First-principles data

- Cu5Si (P-62m): DFT-HSE06 calculated electronic band gap 0.0 eV
- AlGa2N2P (Imm2): MS2 calculated electronic band gap 0.4 eV
- Cu2HgSiSeTe3 (Cm), +3% biaxial strain in the (100) plane: DFT-HSE06 calculated electronic band gap 0.6 eV
- MgTaCo2 (Fm-3m): HSEsol calculated electronic band gap 0.0 eV
- Sr2PtAuGa12 (I4/mmm): TASK calculated electronic band gap 0.0 eV
- ordered NaAl0.25Ga0.75O2 (P1), on the lattice of Cu4AlGa3O8: GW (G₀W₀@HSE06) calculated electronic band gap 6.8 eV
- Ta2Se3 (P21/m), +1.5% biaxial strain in the (001) plane: DFT-HSE06 calculated electronic band gap 0.0 eV
- ScGeBiTe4, 2D form, +0.5% biaxial strain in its plane: mTASK calculated electronic band gap 1.3 eV